First-principles data

* gas-phase ligand exchange Ir(MeCp)(chd) + AlCl3 → Ir(chd)Cl + Al(MeCp)Cl2, chd: 1,3-cyclohexadiene: ωB97M-V//ωB97X-D3(BJ) (remark: not checked against measurements) H(TS) − ΣH(isolated starting reactants) at 298 K for step 1 of 2 on the singlet path 15.5 kJ mol⁻¹
* cleavage of hydrogen from surface-bound CH₂CH, with CH₂C and H both staying adsorbed, on C54-TiSi₂(111) terminated by silicon: RPBE//rev-vdW-DF2 (remark: not checked against measurements) energy of reaction with all species adsorbed separately 0.40 eV
* one Ru atom adsorbed on 2% biaxially tensile-strained free-standing pristine monolayer 1H-WSe₂, at its adsorption site: r2SCAN+rVV10 (remark: this method missed its lab check) magnitude of z relative to the sheet midplane 2.73 Å
* SiH₃N(CH₃)₂/TiSi(210) adsorption system (Si-terminated surface, crystal axes chosen so that b < c < a): r2SCAN+rVV10//rev-vdW-DF2 (remark: the same calculation in rev-vdW-DF2 missed its lab check on binding energies) ΔG_ads (harmonic approximation, 200 °C, 10 Pa) -0.26 eV, ΔG_ads (harmonic approximation, 300 °C, 10 Pa) 0.04 eV, ΔG_ads (harmonic approximation, 400 °C, 10 Pa) 0.33 eV
* monoclinic (P21/c) HfO2 with Y on 12.5% of the cation sites, Ge on 6.25% of the cation sites and compensating vacancies on 3.12% of the O sites, stress-free, one quasi-random Hf26Y4Ge2O62 cell: r2SCAN+rVV10 (remark: not checked against measurements) shortest lattice parameter of the pseudocubic cell 5.144 Å, pseudocubic lattice parameter b_pc, with a_pc ≤ b_pc ≤ c_pc 5.180 Å, longest pseudocubic lattice constant 5.267 Å
* amorphous ZrO2, reaction Zr-O + H2O → Zr-OH + H-O of one molecule with one Zr-O bond, at one 2.05 Å bond picked as typical, with the attacked Zr bonded to 7 O, and the leaving O to 3 Zr at angles of 98° and 140° to the bond: r2SCAN on r2SCAN+rVV10 geometries (remark: not checked against measurements; a learned potential made the glass; other bonds change too; the search is unsure in glasses with a metal) pre-reactive complex energy relative to the separated reactants (free molecule and empty glass) 1.72 eV
* substitutional N at the O site in a-InGaZnO with In:Ga:Zn = 1:2:1, original O-site coordination: Ga, Zn and In at 1.84, 1.92 and 2.10 Å, respectively: DD-PBE0 (remark: a learned potential made the glass; not checked against measurements, and a related check on crystals missed; a single hole may be bound too weakly; one site in one model) (+1/0) thermodynamic transition level below the conduction band edge 2.13 eV, (+1/0) thermodynamic transition level above the valence band edge 1.75 eV
* CCH₂CH₂CCCH₂CHC* → CCH₂CH₂C* + CCH₂CHC* on Ir(211) precovered with 3.7 O atoms/nm², in-plane cell area 1.09 nm²: r2SCAN+rVV10//rev-vdW-DF2 (remark: the same calculation in rev-vdW-DF2 missed its lab check on clean surfaces' barriers) reverse E_a relative to isolated adsorbed products 1.55 eV, transition-state destabilisation relative to the clean surface, both energies referenced to the gas (positive = less stable) 1.14 eV
* the gas-phase reaction Sn(CH2Ph)Cl3 → SnCl3 + CH2Ph: a collision-limit estimate on r2SCAN-D4//PBE0-D3(BJ) (remark: not checked against measurements) log10(k∞,max/s⁻¹) at 200 °C -2.9, log10(k∞,max/s⁻¹) at 300 °C 1.1, log10(k∞,max/s⁻¹) at 400 °C 3.9
* Ta(NH₃)Br₃ on N-terminated ε-TaN(101̄1): rev-vdW-DF2 (remark: some starts fell apart, so it may be short-lived) shortest Ta–N bond length between adsorbate and surface 2.09 Å, shortest Ta(adsorbate)–Ta(surface) bond length 2.61 Å, shortest Br–Ta bond length between adsorbate and surface 2.71 Å, d_max(Ta-Br) within the adsorbate 2.92 Å, r(Ta–N) within the adsorbate 2.33 Å, d_max(N-H) within the adsorbate 1.03 Å
* ion-pair production in the gas phase (e + TiHF → TiH⁺ + F⁻ + e): PBE0-D3(BJ)//ωB97X-D3(BJ) (remark: not checked against measurements) reaction threshold energy from thermochemistry at 0 K 9.64 eV
* clean amorphous InGaZnO₄, C atom (in a molecule with no bond to the surface; bonded to H and 3 F) of intact adsorbed CHF3, adsorbed at an areal density of 0.86/nm²: r2SCAN on r2SCAN+rVV10 geometries (remark: one small patch, and a learned potential made the glass; less sure, as electrons probably drifted into a level that the hole pulls down) Bader charge on core-ionised C, counting the hole's positive charge 0.85 e, core-hole-induced increase in the adsorbate's Bader electron count (overestimates CT) 0.14
* pristine Cu(111), bis(ethylcyclopentadienyl)ruthenium adsorbed on a full inhibitor layer of trichloro(propyl)silane (bound by Si(nPr)Cl3 → SiC3H7Cl2* + Cl*; 2.0 per nm²), A = 1.48 nm² per cell: transition-state theory on rev-vdW-DF2//r2SCAN+rVV10 (remark: not checked against measurements; with estimated vibrations) Arrhenius E_des for intact molecular desorption at 250 °C 0.68 eV, log10(k_des/s⁻¹) for molecular desorption at 150 °C 10.1, log10(k_des/s⁻¹) for molecular desorption at 250 °C 11.7, log10(k_des/s⁻¹) for molecular desorption at 350 °C 12.7
* regular Si-Si bond near the Si₄O₅N₂/Si(001) interface, 1.0 Å into the Si from interface 1, total charge 0, reaction: Si-Si + H2O → Si-OH + H-Si: r2SCAN (remark: one path at one site in one model; not checked against measurements) E_a,fwd 2.07 eV, reverse reaction barrier 1.84 eV, energy change of the reaction (products minus reactants) 0.23 eV
* α-quartz silicon dioxide (P3₂21), Ag replacing Si, charge -2, spin 1/2, about C2 symmetry, nucleus: O with 1 Si at 1.55 Å and 1 Ag at 2.19 Å, 2.19 Å from the atom with the most spin, mean of 2 alike: HSE06 ¹⁷O Fermi contact term -40.0 MHz, ¹⁷O anisotropic HFCC A_aniso (A∥ = A_iso + 2A_aniso) -13.0 MHz, nuclear quadrupole coupling constant of ¹⁷O -3.11 MHz, quadrupolar asymmetry parameter η_Q 0.81, ∫(ρ↑ − ρ↓) dV over the atom's Voronoi cell 0.075 electrons, net s-electron spin within the atom's projector augmented-wave sphere 0.005 electrons
* amorphous MoO₃ with 4.1 × 10¹⁴ OH/cm² (model of Mo native oxide), reaction O-H* + MoO2Br2 → O-MoO2Br* + HBr, A = 1.46 nm² per cell: HSE06-D3(BJ)//r2SCAN+rVV10 (remark: not checked against measurements; one patch of a glass that a learned potential made) ΔE, separated reactants → separated products -0.14 eV